With RPBE ΔSCF on r2SCAN+rVV10 geometries, we obtain for a surface Co atom (bonded to 9 Co, and to Cl of the adsorbate; 0.1 Å above the adsorbate-free surface's top heavy atom; one of 8 alike) beside the adsorbed product of the step TaCl5 → TaCl4* + Cl* on adsorbate-free Co (0001) facet (coverage 1.19 per nm²) (remark: its lab check passed, but had no case like this; its calibration, in a metal, may not carry over; the product may have lower forms; about the mean of a spin-split line) a BE(Co 2p3/2) relative to the Fermi edge with single-line experimental calibration of 778.08 eV.